Computed values

HISS gives the Bi_Si–Te_Si complex in diamond cubic silicon (space group Fd-3m) (total magnetic moment 1 μB for q = +2 and 0 μB for q = +1) (remark: one charge is never the lowest (negative U); it has rearranged away from the named sites; the pair isn't bound at some charges; other motions may carry the capture; one vibration describes it poorly; such barriers missed their lab check, and real ones can be far lower) a Marcus capture barrier (electron capture at charge +2) of 0.20 eV.
r2SCAN gives Sn on Si's site next to interstitial H in α-quartz SiO2 (space group P3221) (net spin 0 μB at charge +1 and 1 μB at charge 0) (remark: other motions may carry the capture; such barriers missed their lab check, and real ones can be far lower) a Marcus capture barrier (electron capture at charge +1) of 0.26 eV.
DD-r²SCAN gives the F_C–v_C complex in 4H-silicon carbide (both on k sites of C, spin moment 0 μB in charge state +3 and 1 μB in charge state +2, metastable in charge state +3) (remark: such barriers missed their lab check, and real ones can be far lower) a Marcus capture barrier (electron capture at charge +3) of 1.62 eV, a classical capture barrier from the configuration-coordinate curves (hole capture at charge +2) of 0.13 eV and a Marcus capture barrier (hole capture at charge +2) of 0.08 eV.
HSE06 predicts that Zn on Ga's site next to a vacancy of As in zinc-blende GaAs (space group F-43m) (net spin 1 μB at charge +1 and 0 μB at charge 0, in a metastable form at charge 0) (remark: one charge is never the lowest (negative U); one vibration describes it poorly; from an extrapolated curve; such barriers missed their lab check, and real ones can be far lower) has a Marcus capture barrier (hole capture at charge 0) of 0.14 eV.